Simulation summary

2H-tin disulfide | HSE06+D3 | V/N 23 Å³ per atom
BaCuSb in P63/mmc, +1.5% biaxial strain in the (10-10) plane, other dimensions held | HSE06 (remark: doubtful: the gap is so narrow that the bands may be crossed or inverted) | calculated direct band gap 0.594 eV